Zn2Ge2PAs3 (P1)
functional: DFT-r2SCAN
lattice parameter a: 6.840 Å
length of lattice vector b: 6.860 Å
c-axis lattice parameter: 7.939 Å
density: 5.028 g cm⁻³
mean distance to the closest neighbouring atom: 2.379 Å
minimum first-shell distance around As: 2.373 Å

orthorhombic Y3Ir (Cmcm, orthorhombic), pressure: 6 GPa
functional: DFT-r2SCAN
lattice parameter a: 3.843 Å
length of lattice vector b: 11.72 Å
c-axis lattice parameter: 8.839 Å
density: 7.653 g cm⁻³
mean distance to the closest neighbouring atom: 2.842 Å

In2BiS4 (Imma)
functional: DFT-r2SCAN
lattice parameter a: 7.933 Å
length of lattice vector b: 8.105 Å
c-axis lattice parameter: 11.32 Å
density: 5.172 g cm⁻³
mean distance to the closest neighbouring atom: 2.634 Å
minimum first-shell distance around S: 2.574 Å

As2S2Se (R3m), +0.5% biaxial strain in the (0001) plane
functional: HSE06+D3
lattice parameter a: 3.654 Å
c-axis lattice parameter: 27.44 Å
density: 4.600 g cm⁻³
mean distance to the closest neighbouring atom: 2.555 Å
minimum first-shell distance around Se: 2.573 Å
first-shell Se bond distance (max.): 2.573 Å

Rh4NiCu5 (P3m1), -0.5% biaxial strain in the (0001) plane
functional: DFT-PBEsol
lattice parameter a: 2.594 Å
c-axis lattice parameter: 21.08 Å
density: 10.65 g cm⁻³
mean distance to the closest neighbouring atom: 2.545 Å
minimum first-shell distance around Rh: 2.539 Å
first-shell Rh bond distance (max.): 2.658 Å

monoclinic PtSe2 (P2_1/c, monoclinic)
functional: r2SCAN+rVV10
lattice parameter a: 4.201 Å
length of lattice vector b: 5.678 Å
c-axis lattice parameter: 5.860 Å
density: 8.689 g cm⁻³
mean distance to the closest neighbouring atom: 2.427 Å
lattice angle β of the conventional cell: 105.1 degrees
experiment: PtSe2 (P-3m1): density = 9.53 g/cm³

rhombohedral TaWMoN3 (R3, rhombohedral)
functional: DFT-r2SCAN
lattice parameter a: 4.970 Å
c-axis lattice parameter: 17.35 Å
density: 13.50 g cm⁻³
mean distance to the closest neighbouring atom: 2.186 Å
minimum first-shell distance around N: 2.180 Å
first-shell N bond distance (max.): 2.219 Å

orthorhombic TaNiB (Cmcm, orthorhombic)
functional: DFT-r2SCAN
lattice parameter a: 3.265 Å
length of lattice vector b: 13.21 Å
c-axis lattice parameter: 3.053 Å
density: 12.63 g cm⁻³
mean distance to the closest neighbouring atom: 2.136 Å
minimum first-shell distance around B: 1.791 Å